Calculated properties

Task: estimate the r²SCAN result for TiNbN2 in P4/mmm (+0.8% biaxial strain in the (110) plane).
Answer: volume 10.3 Å3/atom